Simulation summary

Calculations on PtNb2Te6 (space group C2/m) with rev-vdW-DF2 yield a calculated band gap of 0.00 eV. Calculations on rhombohedral La$_{2}$Ni$_{9}$Y (space group R-3m) with DFT (PBEsol) yield a calculated band gap of 0.00 eV. With r2SCAN+D3(BJ), we obtain for triclinic F$_{2}$O$_{2}$Pd (space group P-1) (at a pressure of 0.5 GPa) a calculated band gap of 1.14 eV. With LAK, we obtain for G-phase Al$_{12}$Mn a calculated band gap of 0.00 eV. With MN15-L, we obtain for Zr4IrRh3As4 (space group P-43m) a calculated band gap of 1.22 eV. Calculations on orthorhombic ordered Al$_{0.6}$In$_{0.4}$N (space group Immm) with HSE03 yield a calculated band gap of 3.06 eV. With DFT (r2SCAN), we obtain for monoclinic Cd$_{2}$Hg$_{2}$S$_{2}$Se$_{3}$Zn (space group Cm) a calculated band gap of 0.46 eV. With DFT (r2SCAN), we obtain for trigonal Bi$_{2}$Cu$_{4}$Ni$_{5}$Sb (space group P3m1) (constrained to the Ni$_{5}$Cu$_{4}$Sn$_{2}$Sb lattice) a calculated band gap of 0.00 eV. Calculations on KB2BiO6 (space group R-3) with hybrid DFT (HSE06) yield a calculated band gap of 3.31 eV. Calculations on tetragonal AlWZr$_{2}$ (space group P4/mmm) (constrained to the Ti$_{2}$WAl lattice) with SCAN yield a calculated band gap of 0.00 eV. With HSE06+D3(BJ), we obtain for triclinic C$_{16}$H$_{22}$O$_{8}$ (space group P-1) (at a pressure of 3 GPa) a calculated band gap of 3.80 eV. Calculations on tetragonal Ag$_{4}$AlSb$_{2}$Sn (space group P-4m2) with hybrid DFT (HSE06) yield a calculated band gap of 0.00 eV.